Crystal, System, Theory, Remark, Result
Cu at the Σ3 (112)[1-10] symmetric tilt grain boundary in fcc Rh, one solute atom per 0.71 nm², DFT-r2SCAN, not checked against measurements, free-surface segregation energy from a substitutional site in bulk Rh (negative if bound) (solute left where the cleavage finds it) -0.36 eV
Cl at the Rh(111)/TiN(001) coincidence interface, "area per solute 1.00 nm², supercell with 16:11 surface cells, rotation angle 4.3°, in-plane strains in TiN of 2.4% and -0.8%", DFT-r2SCAN, "not checked against measurements; an idealized interface, with no sites tried inside the TiN; the host has moments that may be an artifact", free-surface segregation energy from a substitutional site in bulk Rh (negative if bound) (solute on the TiN fracture surface) -5.35 eV